First-principles data

crystal, space group, theory, result, experiment
P1 Rh1 Se1, "Pca2_1, no. 29", r2SCAN, "E_g (r2SCAN, no SOC) 1.25 eV", -
La2Ni3ZnSi4, P-4m2, r2SCAN, "lightness (L*) 72; CIE a* 3; CIELAB b* -1; CIE 1976 a,b chroma 3", -
Ba2Ir2Al3, C2/m, r2SCAN, shortest Ir–Al distance 2.54 Å; shortest Ba–Ir distance 3.17 Å, -
cubic InAs, "F-43m, no. 216", r2SCAN+rVV10, bulk modulus K 60 GPa, bulk modulus 60 GPa (zincblende)